Formula	Case	Method	Remark	O 1s BE shift (initial state only) vs. mean O BE of the defect-free film [eV]	Change in the atom's initial-state O 1s binding energy on introducing the defect [eV]
a-In-Zn-O (cation ratio In:Zn = 1:1)	O atom (bonded to 2 In and 1 Zn; 3.73 Å from the defect) at an O vacancy holding one H (charge +1; as H on metal; the missing O was bonded to 4 In; nearest metals In at 2.1 Å, In at 2.2 Å, In at 2.2 Å, In at 2.4 Å and Zn at 3.5 Å)	r²SCAN	not checked against measurements; a learned potential made the glass; without the cell's charged background, about 0.2 eV higher per unit of positive charge; with the core hole its sign may differ	0.02	-0.03